DFT results

formula & space group & case & theory & relaxation volume difference ΔΩ$_{rel}$ (pair minus sum of isolated defects) [Å3] & greatest distance moved by a host atom [angstrom] & net Bader charge of cobalt [e] & d$_{min}$(Co-Cu) [angstrom] & displacement of Co from the ideal lattice site [angstrom] & net Bader charge of fluorine [e] \\
\hline
copper & No. 225 & pair of substitutional Co and F atoms on the Cu sublattice, 108-site supercell, 2.09 Å apart, on lattice sites 2.53 Å apart, sharing 4 host neighbours & r²SCAN & 0.2 & 0.07 & 0.33 & 2.51 & 0.02 & -0.75 \\